Simulation summary

We ran HSE06 on r²SCAN geometries on an O atom (bonded to 1 In, 2 Ga and 1 Zn at 1.86 to 2.29 Å) in amorphous InGaZnO4 of low density (5.53 g/cm³) (defect-free, quenched sample 4) (remark: such values missed their lab check; a learned potential made the glass) and found that its ¹⁷O NMR quadrupolar coupling parameter C_Q is -1.76 MHz. When an O atom (bonded to 2 In and 2 Ga at 1.94 to 2.23 Å) in amorphous In-Ga oxide (In:Ga = 1:1) (defect-free, quenched sample 3) is calculated with r²SCAN with semicore states (remark: such values missed their lab check; a learned potential made the glass), the ¹⁷O NMR quadrupolar coupling parameter C_Q is 2.35 MHz. When an O atom (bonded to 2 In, 1 Ga and 1 Zn at 1.92 to 2.30 Å) in amorphous In-Ga-Zn oxide (In:Ga:Zn = 4:2:3) (defect-free, quenched sample 4) is calculated with r²SCAN with semicore states (remark: such values missed their lab check; a learned potential made the glass), the ¹⁷O NMR quadrupolar coupling parameter C_Q is 1.94 MHz. We ran r2SCAN on an O atom (bonded to 4 Zn; 2.99 Å from the defect) at interstitial H (charge -1; as H on metal; nearest metals Zn at 1.7 Å, Zn at 1.7 Å, Ga at 2.6 Å, Zn at 2.7 Å and Ga at 3.0 Å) in amorphous In-Ga-Zn oxide (In:Ga:Zn = 1:3:6) (remark: such values missed their lab check; a learned potential made the glass; usually not the lowest form at this charge; the sign means little, as η is near 1) and found that its ¹⁷O NMR quadrupolar coupling parameter C_Q is 2.50 MHz and its EFG asymmetry parameter η is 0.93. We ran HSE06 on r²SCAN geometries on an O atom (bonded to 2 In and 2 Ga; 3.99 Å from the defect) at an O vacancy (charge 0; the missing O was bonded to 2 In and 1 Ga; nearest metals In at 2.2 Å, In at 2.3 Å, Ga at 2.9 Å, In at 3.0 Å and Zn at 3.4 Å) in amorphous In-Ga-Zn-O (In:Ga:Zn = 2:3:1) (remark: such values missed their lab check; a learned potential made the glass; it may ionize in a larger cell) and found that its ¹⁷O NMR quadrupolar coupling parameter C_Q is 2.55 MHz. We ran LAK on r²SCAN geometries on an O atom (bonded to 3 In; 2.75 Å from the defect) at an O vacancy (charge +2; the missing O was bonded to 4 In; nearest metals In at 2.1 Å, In at 2.5 Å, In at 2.6 Å, In at 2.7 Å and Zn at 3.6 Å) in amorphous In-Ga-Zn-O (In:Ga:Zn = 2:1:1) (remark: such values missed their lab check; a learned potential made the glass) and found that its ¹⁷O NMR quadrupolar coupling parameter C_Q is 5.08 MHz. When an O atom (bonded to 1 In, 1 Ga and 1 Zn at 1.80 to 2.12 Å) in amorphous In-Ga-Zn-O (In:Ga:Zn = 3:1:2) (defect-free quenched configuration #7) is calculated with r2SCAN (remark: such values missed their lab check; a learned potential made the glass), the ¹⁷O NMR quadrupolar coupling parameter C_Q is 5.03 MHz and the EFG asymmetry parameter η is 0.28. When an O atom (bonded to 2 In, 1 Ga and 1 Zn; 2.86 Å from the defect) at interstitial H (charge -1; as a hydroxyl; nearest metals Zn at 2.5 Å, In at 2.5 Å, Zn at 2.6 Å, Zn at 2.6 Å and In at 2.7 Å) in amorphous In-Ga-Zn-O (In:Ga:Zn = 1:1:4) is calculated with r2SCAN (remark: such values missed their lab check; a learned potential made the glass; it may ionize in a larger cell; metals trap two of the electrons, and in HSE06 such forms are almost never as stable as charge +1; includes a lasting rearrangement of the glass), the ¹⁷O NMR quadrupolar coupling parameter C_Q is -2.26 MHz and the EFG asymmetry parameter η is 0.62.